{"compound": "monoclinic Cl₆LiMn₂Tl", "space_group": "C2/c, no. 15", "method": "r2SCAN+U+rVV10", "theoretical minimum direct band gap [eV]": 4.38, "theoretical Eg (with SOC) [eV]": 4.11}
{"compound": "triclinic Gd₃O₁₂Y₅", "space_group": "P1, no. 1", "method": "hybrid DFT (HSE06)", "theoretical minimum direct band gap [eV]": 5.44}
{"compound": "SrV2F6", "space_group": "P-31m", "method": "GW (G0W0 from r2SCAN)", "theoretical minimum direct band gap [eV]": 4.75, "theoretical Eg (with SOC) [eV]": 4.71, "Z_VBM": 0.77, "quasiparticle weight at the conduction band minimum": 0.87}
{"compound": "monoclinic AgCl₈Li₂Re", "space_group": "P2/m, no. 10", "method": "hybrid DFT (HSE06)", "theoretical minimum direct band gap [eV]": 0.87}
{"compound": "orthorhombic I₄O₃Pr₄", "space_group": "Pmm2, no. 25", "method": "hybrid DFT (HSE06)", "remark": "4f levels left out", "theoretical minimum direct band gap [eV]": 1.66, "theoretical Eg (with SOC) [eV]": 1.27, "theoretical minimum direct band gap with spin-orbit coupling [eV]": 1.61}
{"compound": "monoclinic Ag₂Ba₂CeSe₅", "space_group": "C2/m, no. 12", "method": "hybrid DFT (HSE06)", "theoretical minimum direct band gap [eV]": 1.48, "theoretical Eg (with SOC) [eV]": 1.09, "theoretical minimum direct band gap with spin-orbit coupling [eV]": 1.35}
{"compound": "orthorhombic CsCuPaSe₃", "space_group": "Cmcm, no. 63", "method": "hybrid DFT (HSE06)", "theoretical minimum direct band gap [eV]": 2.15}
{"compound": "NaDyNiWO6", "space_group": "P21", "method": "hybrid DFT (HSE06)", "remark": "4f levels left out", "theoretical minimum direct band gap [eV]": 4.40, "theoretical Eg (with SOC) [eV]": 4.22}